Simulation summary

rev-vdW-DF2 gives solid Ga(C9H11F6N2O)(Me)2 (C9H11F6N2O has SMILES CN(C)CCN=C(C=C([O-])C(F)(F)F)C(F)(F)F) (molecular crystal, space group P21/c, 4 formula units per primitive cell, hypothetical packing copied from the In analogue, an ordered model of a disordered crystal) (remark: this method missed its lab check on differences between like compounds; this functional's sublimation energies depend on the pseudopotentials) a sublimation energy at 0 K without ZPE of 106.6 kJ mol⁻¹, an enthalpy of sublimation at 298 K of 100.5 kJ mol⁻¹, an intermolecular cohesive energy (molecules fixed in their crystal conformation) of 115.2 kJ mol⁻¹ and a monomer relaxation energy E(optimized) − E(crystal geometry) of -8.6 kJ mol⁻¹.

r²SCAN predicts that an O atom (bonded to 1 In, 1 Ga and 1 Zn; 3.22 Å from the defect) at an O vacancy holding one H (charge -1; as H on metal; the missing O was bonded to 1 In, 1 Ga and 1 Zn; nearest metals Ga at 1.4 Å, In at 1.8 Å, Zn at 2.2 Å, In at 3.2 Å and Zn at 3.3 Å) in amorphous mixed oxide of indium, gallium and zinc in the atomic proportions 4:2:3 (remark: not checked against measurements; a learned potential made the glass; it may ionize in a larger cell; metals trap two of the electrons, and in HSE06 such forms are almost never as stable as charge +1; without the cell's charged background, about 0.2 eV higher per unit of positive charge; with the core hole its sign may differ) has an initial-state contribution to the O 1s binding energy shift from the average over O atoms in the defect-free film of -0.10 eV and an initial-state oxygen 1s core-electron binding energy minus that of the same atom without the defect of 0.12 eV.

transition-state theory on HSE06-D3(BJ)//r2SCAN+rVV10 predicts that HfCl4 adsorbed on a full inhibitor layer of ethanol (bound by EtOH + OH* → C2H5O* + H2O; 5.9 per nm²) on amorphous HfO₂ with 6.7 OH/nm² (1.19 nm² cell, gas at 10 Pa) (remark: not checked against measurements; one patch of a glass that a learned potential made; with estimated vibrations) has a log10 θeq of the intact molecule at 250 °C, neglecting reactions of -6.3.

ωB97M-V/SMD//B3LYP-D4 predicts that the aqueous cleavage of the Si-N bond of Si(NH2)3-NHSi(NH2)3 (a cluster model of silicon nitride) by HF2⁻ (3 further explicit waters, etchant at 1 mol/L, associative path) (remark: this method missed its lab check; probably overstates the barrier, as another protonated group would leave first; ωB97M-V's Si-N barriers are far below those from measured etch rates) has a Gibbs free energy of activation ΔG‡ at 25 °C for the greatest climb from the reactants or any previously reached minimum of 56.4 kJ mol⁻¹, a log10 of the pseudo-first-order Eyring rate constant per bond in s⁻¹ at 25 °C and 1 mol/L etchant of 2.9 and an Eyring log(k2/M⁻¹ s⁻¹) per bond at 25 °C and infinite dilution of 7.7.

RPBE//rev-vdW-DF2 gives the dissociation step *SiICH₂CHCH₂ → *CH₂CHCH₂ + *SiI on the (100) facet of CoSi terminated by both Co and Si an energy barrier for the surface reaction from the adsorbed initial state of 1.01 eV.

B2GP-PLYP-D3(BJ)//ωB97X-D3(BJ) predicts that the gas-phase dissociative electron attachment e⁻ + GaCl2(Me-amd) → GaCl2⁻ + Me-amd (Me-amd: N,N'-dimethylacetamidinato) (remark: not checked against measurements) has a minimum energy thermochemically required for the reaction at 0 K of 1.31 eV.

HSE06 on r2SCAN geometries predicts that a Ga atom (bonded to 4 O; 3.70 Å from the defect) at an O vacancy (charge 0; the missing O was bonded to 1 In and 2 Ga; nearest metals Ga at 1.6 Å, Ga at 1.8 Å, In at 2.2 Å, Ga at 3.2 Å and Ga at 3.5 Å) in amorphous InGaO_x (In/Ga = 1/2) (remark: such values missed their lab check; a learned potential made the glass) has a ⁷¹Ga quadrupole coupling constant (C_Q) of -16.4 MHz.

RPBE ΔSCF on r2SCAN+rVV10 geometries gives a surface Co atom (bonded to 9 Co, and to Si and Cl of the adsorbate; 0.2 Å above the adsorbate-free surface's top heavy atom; one of 3 alike) beside reacted Si2Cl6 (split into Cl3Si2 (on Co) and 3 × Cl (on Co)) on pristine Co(0001) (coverage 1.19 per nm²) (remark: its lab check passed, but had no case like this; its calibration, in a metal, may not carry over; other products may be lower; about the mean of a spin-split line) a BE(Co 2p3/2) relative to the Fermi edge with single-line experimental calibration of 778.12 eV.

r2SCAN+rVV10 predicts that SF₆ on H-precovered Ru(0001) at one monolayer, H in fcc hollows (coverage 0.99 per nm², intact) has a deformation energy of the surface of 0.00 eV, a distortion energy of the adsorbate, E_dist,ads of 0.00 eV, an adsorbate-surface interaction energy relative to the deformed fragments of -0.27 eV and a non-local van der Waals contribution to the adsorption energy of -0.23 eV.

r²SCAN predicts that a Ga atom (bonded to 4 O; 3.74 Å from the defect) at an O vacancy holding one H (charge +1; as H on metal; the missing O was bonded to 3 In; nearest metals In at 2.1 Å, In at 2.1 Å, In at 2.2 Å, Zn at 2.9 Å and Ga at 3.4 Å) in a-InGaZnO₄ model prepared by cooling at 3 K/ps (remark: such values missed their lab check; a learned potential made the glass) has a ⁷¹Ga quadrupole coupling constant (C_Q) of 24.7 MHz and an EFG asymmetry parameter η of 0.19.

ωB97M-V gives the gas-phase reaction Sr(OiPr)2 → SrH(OiPr) + Me2CO (remark: not checked against measurements; the saddle lies below the separated products) a one-step enthalpy of the transition state relative to the reactants at 298 K of 117.9 kJ mol⁻¹, a single-step barrier height in Gibbs free energy at 298 K and 1 bar of 118 kJ mol⁻¹, a single-step barrier height in Gibbs free energy at 500 K and 1 bar of 118 kJ mol⁻¹, a single-step barrier height in Gibbs free energy at 700 K and 1 bar of 117 kJ mol⁻¹ and a single-step entropy of the transition state relative to the reactants at 298 K and 1 bar of 1 J/(mol K).

r2SCAN molecular dynamics predicts that the recoil ejection of F from the surface of fluorinated α-Al2O3(0001), with 15.3 bridging F per nm² (kick along the outward normal to the F atom, which has 2 F-Al bonds to the surface and is outermost, 1.37 nm² cell at 0 K, one trajectory after a recoil of 9.357 eV) has a PE gain (t = 5.65 fs) of 1.27 eV, a PE gain (t = 11.98 fs) of 3.26 eV, a PE gain (t = 18.1 fs) of 4.66 eV, a PE gain (t = 26.81 fs) of 6.01 eV, a PE gain (t = 37.33 fs) of 6.93 eV and a PE gain (t = 49.78 fs) of 7.47 eV.